Calculations on Hg on Al's site in α-Al2O3 in R-3c (charge +1, spin 1, about C3 symmetry, nucleus: O with 4 Al at 1.86 to 1.98 Å, 4.74 Å from the atom with the most spin, mean of 3 alike) with hybrid DFT (HSE06) yield a ¹⁷O isotropic hyperfine coupling constant of -2.24 MHz, an A_dip(¹⁷O) (A∥ = A_iso + 2A_dip) of -2.14 MHz, a ¹⁷O quadrupolar coupling constant CQ of 2.23 MHz, an asymmetry parameter η of 0.54, a site spin magnetisation (Voronoi-cell integration) of 0.023 electrons and a s-projected spin magnetization within the atom's PAW sphere of 0.001 electrons.
Calculations on the reaction H2S(g) → SH* + H* (dissociative adsorption) at the two atoms of one dimer (bare Ge and bare Ge) on clean Ge(001)-2×1 (2.56 nm² cell) with r2SCAN+rVV10 yield a zero-point energy correction to the activation energy from the adsorbed state of -0.10 eV, a zero-point vibrational energy (ZPVE) correction to the TS energy, relative to the separated reactants of -0.02 eV, a change in the pre-reaction adsorption energy on including ZPE of 0.08 eV and a difference in zero-point energy between the product and the separated reactants (product minus reactants) of 0.05 eV.
Calculations on an O atom (neighbours Ga at 1.85 Å (which has 4 O), Ga at 1.91 Å (4 O), Ga at 1.96 Å (4 O); 2.23 Å from the defect) at an O vacancy (charge +2; the missing O was bonded to 3 Ga; nearest metals Ga at 1.8 Å, Ga at 2.3 Å, Ga at 2.4 Å, Ga at 2.5 Å and In at 3.5 Å) in amorphous In-Ga mixed oxide with a molar In-to-Ga ratio of 1:5 (1 eV broadening, energy scale calibrated to ZnO's measured peak) with LAK with a full core hole on r2SCAN geometries (remark: such values missed their lab check; a learned potential made the glass) yield an E_onset (O K-edge, σ = 0.25 Mb) of 532.93 eV, a centre of gravity of the oxygen K-edge X-ray absorption spectrum over 528–548 eV of 538.53 eV, an O K-edge XANES peak energy (peak 1 of 2) of 534.2 eV and a position of the 2nd of 2 oxygen K-edge absorption peaks of 539.9 eV.
Calculations on an O atom (bonded to 2 In and 2 Zn; 2.75 Å from the defect) at an O vacancy (charge 0; the missing O was bonded to 1 In and 3 Zn; nearest metals In at 1.8 Å, Zn at 1.9 Å, Zn at 2.1 Å, Zn at 2.7 Å and Zn at 3.7 Å) in amorphous In-Ga-Zn-O (In:Ga:Zn = 5:1:6) with DFT (r2SCAN) (remark: such values missed their lab check; a learned potential made the glass) yield a ¹⁷O C_Q of -1.94 MHz and an electric field gradient asymmetry parameter of 0.87.
With r2SCAN+rVV10, we obtain for polar orthorhombic (Pca21) Hf₀.₅Zr₀.₅O₂ with Sr on 3.12% of the cation sites and Ta on 6.25% of the cation sites (stress-free, one quasi-random Zr15Hf14Ta2SrO64 cell) an average transverse effective charge Z*T of Ta of 6.24 e, an average transverse effective charge Z*T of Hf of 5.27 e, an average transverse effective charge Z*T of Zr of 5.33 e, an average transverse effective charge Z*T of Sr of 2.65 e and an average transverse effective charge Z*T of O of -2.64 e.
With DFT (r2SCAN), we obtain for Si on Ga's site with added H near the interface of amorphous Al2O3 on β-Ga2O3(-201) (2.3 Å into the β-Ga2O3 from interface 1) (remark: one site in one model; its depth differs with its charge; not checked against measurements) a passivation reaction energy (negative if exothermic) exchanging atoms with H2 molecules (Fermi level at mid-gap of β-Ga2O3) of -0.62 eV.
Calculations on an O atom (bonded to 1 In and 3 Ga at 1.84 to 2.23 Å) in amorphous In-Ga mixed oxide with a molar In-to-Ga ratio of 1:1 (defect-free, quenched sample 8) with DFT (r2SCAN) (remark: such values missed their lab check; a learned potential made the glass) yield a ¹⁷O C_Q of 1.61 MHz and an electric field gradient asymmetry parameter of 0.57.
Calculations on (111) cleavage through a layer of substitutional Ru on Ir sites in Ir in Fm3̄m, no. 225 (3.91 Ru per nm² or 1 per 4 primitive cells of the plane, neutral cell, cut between atomic planes 2.22 Å apart) with r2SCAN+rVV10 on r2SCAN geometries (remark: not checked against measurements; may be of another magnetic state) yield a change in the work of rigid separation from the pure host value, per ruthenium atom of 0.31 eV, a σ_max of the rigid traction–separation curve (estimated at the r²SCAN peak position) of 46.2 GPa and a relative shift of the maximum traction from the pure-crystal value, estimated at the opening of maximum traction in r2SCAN of 2.5 %.
With HSE06 on r2SCAN+rVV10 geometries, we obtain for ZrO₂:Nd (Pca2₁, 6.25% cation-site substitution, 1.56% of O sites vacant for charge balance) ((001) film at +2% biaxial strain, one quasi-random Zr30Nd2O63 cell, uniform polarization reversal through the tetragonal structure) (remark: the band's highest image may be no saddle; the tetragonal structure is distorted; 4f levels left out) a calculated E_gap (at the transition state) of 4.9 eV.
With optB88-vdW//rev-vdW-DF2, we obtain for ScI on the Sc/Si-terminated ScSi(010) surface (c < a < b setting) (remark: the same calculation in rev-vdW-DF2 missed its lab check) a formation energy (reference species: Sc(s), HI(g), H₂(g)) of -1.84 eV.
Calculations on an In atom (bonded to 5 O at 2.07 to 2.33 Å) in amorphous In-Ga oxide (In:Ga = 1:2) (defect-free, quenched sample 3) with HSE06 on r2SCAN geometries (remark: such values missed their lab check, which had only other elements; a learned potential made the glass) yield a ¹¹⁵In quadrupole coupling C_Q (eQV_zz/h) of 286 MHz.
With DFT (r2SCAN), we obtain for Si_N-doped cubic BN (F-43m) at 3.12% N-site occupancy (2.7×10^21 cm^-3) (periodic array of neutral dopants, at the undoped r2SCAN lattice, site symmetry 3m, no spin-orbit coupling) (remark: not checked against measurements; another form is close in energy, and other methods may prefer it; one dopant per cell can't show mixed charge states) a number of mobile carriers per dopant in the bands of the host of 0.00.
Calculations on a Nb substitutional on Zr in baddeleyite (ZrO₂) (net spin 0 μB at charge +1 and 1 μB at charge 0) with DD-r2SCAN + one-dimensional multiphonon theory with HSE06 coupling (remark: from an extrapolated curve; such values missed their lab check badly, and real capture can be far faster) yield a σn(T = 300 K) for direct multiphonon capture of an electron at a defect of charge +1 of 2.4e-15 cm².
With HSE06-D3(BJ), we obtain for the band of the Si-N stretch of NH2 bonded to Si (mixed with the motion of the slab's own bonds; 4 modes per cell) at the reacting site after the step N-H* + HfCl4 → N-HfCl3* + HCl on α-cristobalite SiO2(101) with 4.9 NH2 per nm² (1.6 nm² cell) (remark: such values missed their lab check in r2SCAN+rVV10; one of several forms of this termination; the product may have lower forms) an intensity-weighted average harmonic wavenumber of 889 cm⁻¹.
Calculations on the complex formed by a Ti substitutional on Si and a Mg substitutional on Si in 4H-SiC (on the quasi-cubic site of Si and the quasi-cubic site of Si, net spin 2 μB at charge 0 and 1 μB at charge -1) with hybrid DFT (HSE06) (remark: the spin is unsure; such barriers missed their lab check, and real ones can be far lower) yield a Marcus barrier for hole capture in charge state -1 of 0.09 eV.
Calculations on interstitial Be in zinc-blende GaAs in F-43m (in the lowest form on its migration path) with hybrid DFT (HSE06) (remark: the same calculation in r2SCAN missed its lab check) yield a relaxation volume of the defect with charge +2, electron chemical potential at the VBM of 10.9 Å3 and a charge-state +2 relaxation volume, Fermi level pinned to the conduction band edge of 48.4 Å3.
Calculations on an ordered monolayer of the thiol C12H23F3S (R-SH → RS* + ½ H2, R = 12,12,12-trifluorododecyl) on adsorbate-free Ta(110) surface with BEEF-vdW on rev-vdW-DF2 geometries (remark: this kind of calculation missed its lab check) yield a surface coverage that minimizes the energy per molecule (out of 3.26, 3.72 and 4.35) of 3.26 molecules/nm².
With RPBE//r2SCAN+rVV10, we obtain for the reaction HCl(g) → HCl(surface, split or whole) on β-Si3N4(0001) with 6.0 OH and 6.0 NH per nm², after adsorbing 0.7 HCl per nm² (1.50 nm² cell) (remark: not checked against measurements; the starting surface has a lower form) an average reaction energy from zero to this coverage of 0.00 eV.
With DFT (r2SCAN), we obtain for an O atom (bonded to 2 In and 2 Ga; to 2 In and 1 Ga without the defect; 3.14 Å from the defect) at interstitial H (charge -1; as a hydroxyl; nearest metals Ga at 2.4 Å, In at 2.5 Å, In at 2.7 Å, In at 2.7 Å and In at 2.8 Å) in amorphous In-Ga mixed oxide with a molar In-to-Ga ratio of 2:1 (remark: not checked against measurements; a learned potential made the glass; metals trap two of the electrons, and in HSE06 such forms are almost never as stable as charge +1; without the cell's charged background, about 0.2 eV higher per unit of positive charge; with the core hole its sign may differ) an initial-state oxygen 1s core-electron binding energy minus its mean value in the film without defects of -0.34 eV and an initial-state O 1s core-level binding energy shift relative to the same atom in the defect-free structure of -0.33 eV.
With DFT (r2SCAN), we obtain for hydrogen interstitial near the interface between orthorhombic HfO₂(100) and amorphous SiO₂ (2.8 Å into the amorphous SiO2 from interface 2, bonded to 1 O at charge +1, bonded to 1 Hf + 1 Si at charge -1) (remark: one site in one model; one charge is only metastable; its depth differs with its charge; the same calculation in HSE06 missed its lab check) a Fermi energy, from the orthorhombic HfO₂ VBM, at which charge states +1 and 0 are equally stable of 5.37 eV.
With DD-PBE0 on r2SCAN+rVV10 geometries, we obtain for B_Mg + V_Mg co-doped rocksalt MgO (4 and 2 per 16 f.u.) (lowest arrangement found, stress-free, space group Cm) (remark: not checked against measurements; the rock-salt cell is partly reconstructed) a calculated E_gap of 8.0 eV.
With hybrid DFT (HSE06), we obtain for a Zr substitutional on Y in cubic Y₂O₃ in Ia3̄, no. 206 (charge 0, spin 1/2, on the Y site with 6 O at a mean 2.28 Å, about C3 symmetry) a total spin-up minus spin-down population of the O atoms of 0.35 electrons, a total spin-up minus spin-down population of the Y atoms of 0.18 electrons and a total spin-up minus spin-down population of the Zr atoms of 0.47 electrons.
Calculations on an In atom (with a share of the trapped electrons; neighbours O at 2.11, 2.31, 2.34 and 2.34 Å; nearest metal Zn at 2.61 Å; 2.2 Å from the defect) at an O vacancy holding one H (charge -1; as H on metal; the missing O was bonded to 1 In and 3 Zn; nearest metals Zn at 1.9 Å, Zn at 2.1 Å, Zn at 2.1 Å, In at 2.2 Å and Zn at 3.1 Å) in amorphous In-Zn mixed oxide with a molar In-to-Zn ratio of 1:3 with HSE06 on r2SCAN geometries (remark: such values missed their lab check, which had only other elements; a learned potential made the glass; it may ionize in a larger cell; metals trap two of the electrons, and in HSE06 such forms are almost never as stable as charge +1) yield a ¹¹⁵In quadrupole coupling C_Q (eQV_zz/h) of -268 MHz and an electric field gradient asymmetry parameter of 0.34.
With G0W0@ωB97X-D3(BJ)//ωB97X-D3(BJ), we obtain for gaseous SiMe2(NC4H8) (name: dimethyl(pyrrolidino)silicon) (remark: not checked against measurements) a binding energy of occupied level 7, counted from the highest, with levels of like energy grouped of 11.8 eV, a binding energy of occupied level 8, counted from the highest, with levels of like energy grouped of 12.2 eV, a binding energy of occupied level 9, counted from the highest, with levels of like energy grouped of 13.3 eV, a binding energy of occupied level 10, counted from the highest, with levels of like energy grouped of 13.8 eV, a binding energy of occupied level 11, counted from the highest, with levels of like energy grouped of 14.2 eV and a binding energy of occupied level 12, counted from the highest, with levels of like energy grouped of 14.4 eV.